Computed values

With RPBE//rev-vdW-DF2, we obtain for SiI$_{4}$* → SiI$_{3}$* + I* on the Si-terminated CoSi$_{2}$(111) surface (remark: the reactant is unbound in this method, so this means little) an activation barrier from the adsorbed reactant of 0.37 eV.